DFT results

Formula; Space group; Method; Bulk modulus [GPa]
tetragonal NaPdTl2F6; I4/mmm; PET-MAD-S 1.6 (machine-learned potential); 48
orthorhombic La2Pd2Pt2AgGa3; I2_12_12_1; PET-OMat-S (machine-learned potential); 97
tetragonal Ti5MoSi4; P4/m; PET-OMat-S (machine-learned potential); 155
monoclinic Mo5Ag; P2/m; MACE-MPA-0 (machine-learned potential); 229